tetragonal Ag3Ca4Mg (No. 123), point defect Au_Ag (site 2 of 3), 1 in 12 / r²SCAN / lattice constant a 5.255 Å / lattice constant c 7.584 Å / mean distance from the doped site to its 14 nearest neighbours 3.465 Å / change in volume per atom -0.695 %